DFT results

When In substituting for Mg (site 2 of 2) in kotoite (Mg3B2O6) (1 in 12) is calculated with vdW-DF (remark: doubtful: it includes the strain energy of another functional's geometry), the ΔE_sub is 5.55 eV.

We ran SevenNet-0 (machine-learned potential) on PtNiGeSi (Pmn2_1, #31) and found that its lowest optical phonon frequency at Γ (imaginary shown as negative) is 51.99 1/cm.

When a Ta2O5(010) slab (Pmmn, #59) (19.7 Å film) is calculated with PBEsol, the conduction band minimum below the vacuum level is 4.70 eV. Experiment gives Ta2O5 (phase not stated) an electron affinity of 3.3 eV.

We ran revPBE on a WSiGe(010) slab (Pmmn, #59) (12.1 Å film) and found that its vacuum work function is 4.31 eV.